Calculated properties

thermal Ni(CO)4–SiCl4–H2 ALD of NiSi onto a NiSi(010) slab terminated by both Ni and Si (axes b < a < c), doses: 10 Pa for 2 s then 100 Pa for 10 s then 100 Pa for 10 s, with 5 s purges by a mean-field microkinetic model on RPBE//rev-vdW-DF2 (worse than guessing on published processes) (remark: this model missed its lab check; growth from the precursor alone may be false; the model has no sink for the precursor's carbon, so any that stays limits growth; saturation is unsure, as dense layers rebuild the surface; no growth of NiSi; that may be false, as this functional puts deposition too far uphill; not yet steady) => net Ni growth per cycle (100 °C) 0.0060 atoms/nm², net Si growth per cycle (100 °C) 0.00 atoms/nm², net Ni growth per cycle (200 °C) 0.018 atoms/nm², net Si growth per cycle (200 °C) 0.00 atoms/nm², net Ni growth per cycle (300 °C) 0.11 atoms/nm², net Si growth per cycle (300 °C) 0.00 atoms/nm²
bare Pt(111) surface, ordered monolayer of the alcohol C12H26O (R-OH → RO* + ½ H2, R = dodecyl) by r2SCAN+rVV10 on rev-vdW-DF2 geometries (remark: not checked against measurements; a small difference, which magnifies errors) => reaction energy per added molecule (on going from 3.75 to 4.28 per nm², negative if favourable) 0.1 eV, reaction energy per added molecule (on going from 4.28 to 5.00 per nm², negative if favourable) -0.8 eV
Ti(CH3)Cl3_ads + H_ads → Ti(CH3)Cl2_ads + HCl_ads on the Si-terminated C54-TiSi2(111) surface pre-covered by 17.6 hydrogen atoms per square nanometre, slab cell with a surface area of 1.36 nm² by rev-vdW-DF2 (remark: this method missed its lab check on clean surfaces' barriers; the surface itself rearranges; the layer rearranges into a higher form than its reference, and a lower one may exist; it may split as it lands; the layer has a lower arrangement that the search missed; the barrier may be far too high, as the path may not begin at the reactant's lowest pose; the search may have missed a lower arrangement of the layer; may include a further rebuilding of the surface) => activation barrier from the separately adsorbed reactants 3.11 eV
the gas-phase protolysis SiI3CH3 + HI → SiI4 + CH4 by CCSD(T)//ωB97X-D3(BJ) (remark: the same calculation in ωB97M-V missed its lab check on activation energies; its basis overbinds saddles with such heavy atoms, so the barrier is probably too low) => activation enthalpy at 298 K (from separated reactants, singlet path) 218.5 kJ/mol